r²SCAN+rVV10 predicts that wurtzite AlN containing 50 at.% chromium relative to total cations (no applied stress, one quasirandom Al₂₄Cr₂₄N₄₈ supercell, single-domain homogeneous reversal by way of the h-BN-type structure) (remark: not checked against measurements; an electronic state is unsure; a structure has almost no gap, so the k-mesh may be too coarse) has an energy of the reversed state relative to the start, with the dopants left in place of 0.1 meV per formula unit.
DFT (LDA) predicts that polar orthorhombic (Pca21) ZrO2 with Ti on 6.25% of the cation sites ((001) film at +3% biaxial strain, one quasi-random Zr30Ti2O64 cell, uniform polarization reversal with the polar and spacer layers swapping roles) (remark: not checked against measurements) has an energy of the reversed state relative to the start, with the dopants left in place of 0.0 meV per formula unit and a spontaneous polarization (half the charge switched along c) of 42.4 μC/cm².
DFT (r2SCAN) predicts that polar orthorhombic (Pca21) HfO₂ with Sr on 3.12% of the cation sites and compensating vacancies on 1.56% of the O sites (ε = +2% (biaxial), (111) film, Hf₃₁SrO₆₃ SQS supercell, uniform P reversal, spacer and polar layers trading places) (remark: not checked against measurements) has an energy of the reversed state relative to the start, with the dopants left in place of 11.2 meV per formula unit and a spontaneous polarization (half the charge switched along c) of 42.8 μC/cm².
DFT (r2SCAN) predicts that Ti-alloyed polar Pca2₁ Hf₀.₅Zr₀.₅O₂ with Ti on 3.12% of cation sites (fully relaxed at zero stress, one Zr₁₆Hf₁₅TiO₆₄ special quasirandom structure, uniform switching path that exchanges the polar and spacer layers) (remark: not checked against measurements) has an energy of the reversed state relative to the start, with the dopants left in place of 0.4 meV per formula unit and a spontaneous polarization (half the charge switched along c) of 51.4 μC/cm².